First-principles data

Ba$_{4}$TiIrO$_{8}$ (Cmmm) was studied in r2SCAN, where its effective mass of holes in the c direction equals 1.8 m_e, its effective hole mass parallel to a equals 2.1 m_e and its hole eff. mass (b direction) equals 12 m_e.

Sr$_{2}$GdRuO$_{6}$ (C2/m) was studied in r2SCAN, where its hole effective mass perpendicular to the bc plane equals 2.2 m_e, its effective mass of holes in the c direction equals 5.2 m_e and its hole eff. mass (b direction) equals 5.3 m_e.

La$_{2}$CuCoO$_{6}$ (P2$_{1}$/c) was studied in r²SCAN+U, where its effective hole mass parallel to a equals 0.42 m_e, its hole eff. mass (b direction) equals 0.44 m_e and its effective hole mass along the ab-plane normal equals 8.0 m_e.

Ba3Sb2S7 (C2/c) was studied in r²SCAN+rVV10, where its hole eff. mass (b direction) equals 2.0 m_e, its m$_{h}$ at 6° to [001] equals 3.8 m_e and its hole effective mass at 6° from the a* axis equals 16 m_e.

Within r2SCAN, In$_{2}$TiO$_{5}$ (indium titanate) (Cmcm) is found to have an effective hole mass parallel to a of 1.2 m_e, an effective mass of holes in the c direction of 1.3 m_e and a hole eff. mass (b direction) of 9.8 m_e.

Within r2SCAN, CdO (R3m) is found to have a basal-plane hole effective mass of 1.6 m_e and an effective mass of holes in the c direction of 2.6 m_e.

Within r2SCAN, Ba3SrCa2W2O12 (P1) is found to have a hole effective mass along a direction 19° from [1−10] of 3.9 m_e, a hole effective mass along a direction 20° from [11−1] of 4.2 m_e and a hole effective mass along a direction 5° from [011] of 5.9 m_e.

Within r²SCAN+rVV10, NaAg$_{2}$ThCl$_{8}$ (P2/m) is found to have a hole eff. mass (b direction) of 1.0 m_e and a hole effective mass along [101] of 33 m_e.